According to hybrid DFT (HSE06), a Fe dopant on a Zn site (Fe$_{Zn}$) in wurtzite ZnO [P6$_3$mc] (charge +1, spin 5/2, about C3v symmetry, nucleus: Zn with 4 O at 1.95 to 2.03 Å, 3.26 Å from the atom with the most spin, mean of 9 alike) (remark: the isotropic part lacks core polarization) has an a$_{iso}$(⁶⁷Zn) of 0.42 MHz and an axial hyperfine parameter b(⁶⁷Zn) (where A∥ = a + 2b) of 0.20 MHz. At the r²SCAN on HSE06 geometries level, a N dopant on an O site complexed with a Sn dopant on a Ga site (N$_{O}$–Sn$_{Ga}$) in monoclinic InGaZnO$_4$ [P2/m] (Ga and Zn ordered in rows, charge +1, spin 1/2, on the O site with 2 Ga and 2 Zn at a mean 2.03 Å, about C1 symmetry, nucleus: Zn with 3 O at 1.95 to 1.99 Å and 1 N at 1.98 Å, 1.98 Å from the atom with the most spin) (remark: the isotropic part lacks core polarization) shows an a$_{iso}$(⁶⁷Zn) of -20.9 MHz and an axial hyperfine parameter b(⁶⁷Zn) (where A∥ = a + 2b) of -1.86 MHz.